compound, symmetry, system, theory, remark, oxygen-17 hyperfine interaction tensor eigenvalue closest to zero [MHz], ¹⁷O HFC principal value A_ii (second largest in magnitude) [MHz], ¹⁷O principal hyperfine coupling constant (largest in magnitude) [MHz], core contribution to the ¹⁷O Fermi contact term [MHz]
cubic Y₂O₃, Ia3̄, "Ge_Y–Oᵢ complex, charge +2, spin 1/2, on the Y site with 6 O at a mean 2.28 Å, about C1 symmetry, nucleus: O with 3 Y at 2.26 to 2.35 Å and 1 O at 2.58 Å, with the most spin", HSE, -, 79.8, 81.2, -288, 105
ordered Hf₀.₅Zr₀.₅O₂, Pc, "S_O center, polar orthorhombic phase, Hf and Zr in alternate (001) planes, charge +1, spin 1/2, on the O site with 2 Hf and 1 Zr at a mean 2.11 Å, about C1 symmetry, nucleus: O with 2 Zr at 2.14 to 2.28 Å and 2 Hf at 2.15 to 2.30 Å, 2.75 Å from the atom with the most spin", HSE, this charge is never the stable one, -7.76, -7.92, -35.4, 7.57
HfSiO₄, I4₁/amd, "F_O–Hᵢ complex, charge -1, spin 1/2, about C1 symmetry, nucleus: O with 1 Si at 1.65 Å and 2 Hf at 2.16 to 2.22 Å, 4.43 Å from the atom with the most spin", HSE, this charge is never the stable one, -8.89, -9.03, -10.1, -0.11
monoclinic ZrO₂, P2₁/c, "Ag_Zr center, charge +2, spin 1/2, about C1 symmetry, nucleus: O with 4 Zr at 2.16 to 2.28 Å, 2.54 Å from the atom with the most spin", HSE, "a lower, rearranged state exists", -1.39, -1.45, -16.6, 3.93
o-HfO₂, Pca2₁, "N_O–Zr_Hf complex, charge 0, spin 1/2, on the O site with 3 Hf at a mean 2.10 Å, about C1 symmetry, nucleus: O with 1 Zr at 2.04 Å and 2 Hf at 2.13 to 2.16 Å, 2.68 Å from the atom with the most spin", HSE, the electron may be partly the host's own, -6.38, -6.47, -27.6, 5.67
hexagonal GeO₂, -, "Y_Ge–Y_Ge complex, charge -1, spin 1/2, about C1 symmetry, nucleus: O with 1 Ge at 1.81 Å, with the most spin", HSE, this charge is never the stable one, 93.2, 95.8, -305, 114
α-Al2O3, R-3c, "Hg on Al's site, charge 0, spin 1/2, about C1 symmetry, nucleus: O with 3 Al at 1.87 to 2.02 Å and 1 Hg at 2.20 Å, with the most spin", HSE, -, -10.9, -11.1, -139, 35.9
wurtzite ZnO, -, "Ru_Zn center, charge 0, spin 2, about Cs symmetry, nucleus: O with 4 Zn at 1.96 to 1.98 Å, 5.0 Å from the atom with the most spin, mean of 4 alike", HSE, -, -0.61, -0.64, -1.09, 0.05